DFT-r2SCAN run on TiSiSe in P4/nmm, tetragonal (remark: doubtful: it relaxed to a cell whose proportions differ from the given one's by over 8%) finished: energy of formation = -0.94 eV/atom
DFT-PBE run on scheelite SrWO4 in I41/a finished: energy of formation = -2.67 eV/atom; vs measured: formation enthalpy -398.3 kcal/mol (298 K)